Computed values

1. Mg(pyz)2(NbOF₅): PBE-D4 free diameter at the neck 3.52 Å, binding of CO2 47.3 kJ/mol, binding of C2H2 50.7 kJ/mol, binding of Xe 34.6 kJ/mol